Calculated properties

- Ta-Cu-Pt-Al compound Ta4Cu3PtAl8 (space group Immm): DFT-PBE atomic volume 15.7 Å^3/atom
- SbAs (space group C2/m): DFT-PBE N(E) within ~0.4 eV of EF 0.171 states/eV per atom
- LaTaO4 (lanthanum tantalum oxide) (space group P2/c), (010) surface, film 5.7 angstroms in thickness: HSE06@PBE conduction band minimum below the vacuum level 1.56 eV
- YScGa2O6 (space group R3): DFT-r2SCAN (remark: doubtful) harmonic mean of the directional hole effective masses 2.135 mₑ
- wurtzite AlAs(11-20) surface, film 16.0 angstroms in thickness: PBE0@PBE conduction band minimum below the vacuum level 3.27 eV; vs lab value: AlAs (zincblende, F-43m): electron affinity = 3.51 eV (298 K)
- ScNbGa2Sb2 (space group Amm2): MACE-MPA-0 (machine-learned potential) (remark: without LO-TO splitting) highest Γ-point phonon frequency 205 cm-1
- HfWC (hafnium tungsten carbide), slab model of the (11-20) surface, ca. 8 Å thick, outermost hafnium exchanged for tantalum: DFT-PBEsol electron work function 3.93 eV
- O1-CoO2 (space group P-3m1), atomically thin sheet, 2-layer: LDA+U magnetization M 0.33 μB/atom